Calculated properties

Task: estimate the rev-vdW-DF2 result for the band of the bend of SiH bonded to three Si (2 modes per cell) at the reacting site after the step Si2H6(g) → Si2H5* + H* (at neighbouring atoms of two dimers in one row (bare Si and bare Ge)) on clean Si(001)-2×1 (2.4 nm² cell) (remark: the product may have lower forms).
Answer: intensity-weighted average harmonic wavenumber 598 cm^-1

Task: estimate the r²SCAN+rVV10 result for a loss peak (mostly the O-H stretch of OH bonded to Si) in the infrared difference spectrum (after less before, reacting groups only, field normal to the surface, 20 cm-1 line width) of the step O-H* + Si(nPr)(OMe)3 → O-Si(nPr)(OMe)2* + MeOH on amorphous SiO2 with 4.1 OH per nm² (1.5 nm² cell) (remark: such values missed their lab check in r2SCAN+rVV10; one small patch, and a learned potential made the glass; the product may have lower forms).
Answer: harmonic frequency ω 3861 cm^-1